DFT results

We ran LC-ωPBE-D3(BJ)/SMD//B3LYP-D4 on H$_3$O⁺-mediated Si–N bond hydrolysis in SiF$_3$–NHBH$_2$ (SiBN cluster model) in aqueous solution (3 additional explicit H₂O, etchant at 1 mol L⁻¹, associative reaction path) (remark: this method missed its lab check; probably too high, as the hydronium must stay beside the bond) and found that its free energy of the pre-reaction complex with respect to the isolated reactants at 25 °C is 37.3 kJ mol⁻¹, its Gibbs free energy of the first transition state (Si-O bond formation) relative to the separated reactants at 25 °C is 57.9 kJ mol⁻¹, its free-energy difference at 25 °C (first intermediate, an adduct, minus separated reactants) is 54.4 kJ mol⁻¹, its Gibbs energy at 25 °C of the second transition state, where the silicon–oxygen bond forms, referenced to infinitely separated reactants is 92.8 kJ mol⁻¹, its Gibbs free energy change from the separated reactants to the second intermediate, an adduct, at 25 °C is 76.7 kJ mol⁻¹ and its free energy of the third activated complex (H transfer) relative to the sum of the individual reactant free energies at 25 °C is 77.1 kJ mol⁻¹.
We ran r²SCAN+rVV10 on one Ar atom in HfAl$_2$O$_5$ (amorphous) (min.-energy site, 1 cell, d(center–nearest atom) = 2.03 Å in pristine glass, min. contact d(Ar···O) = 2.67 Å) (remark: not checked against measurements; a learned potential made the glass; bonds of the glass change) and found that its solution energy (relative to the free gas, negative if bound) is 1.44 eV and its vibrational zero-point contribution to the solution energy E$_{sol}$ is 0.04 eV.